First-principles data

r2SCAN ΔSCF on HSE06 geometries predicts that a Ge atom (bonded to 2 O at 1.76 to 1.98 Å and 2 Ge at 2.42 to 2.45 Å; 2.4 Å from the defect's centre; 1.0 Å into the Ge from the interface) at interstitial H (charge +1; 1.0 Å into the amorphous GeO2 from the interface) in a stack of GeO$_{2}$-covered Ge(001) (remark: atoms' shifts narrowly missed their lab check; one small model of the interface) has a core-level Ge 2p binding-energy shift (relative to the mean line inside the Ge without the defect) of 1.50 eV.